the (331) RuVP surface (space group #216) was studied in r²SCAN (remark: may be polar), where its E_surf equals 2.18 J m⁻². Within r²SCAN, the (001) ZrHf2ScN4 surface (space group #123) is found to have an E_surf of 1.60 J m⁻². Within r²SCAN, the (118) surface of ZnBe4Se5 (space group I-4m2) is found to have an E_surf of 0.65 J m⁻². the (100) Fe16MnTi7Si8 surface (space group #107) was studied in r²SCAN, where its E_surf equals 2.57 J m⁻². Within r²SCAN, the (10-11) silver tantalate surface (space group #167) (remark: may be polar) is found to have an E_surf of 1.38 J m⁻². the (11-1) Ga2TlRbTe3 surface (space group #12) was studied in r²SCAN+rVV10, where its E_surf equals 0.37 J m⁻². the (110) KSbS2 surface (space group #15) was studied in r²SCAN+rVV10, where its E_surf equals 0.27 J m⁻². the (100) kesterite copper zinc germanium sulfide surface (space group #82) was studied in r²SCAN, where its E_surf equals 0.75 J m⁻².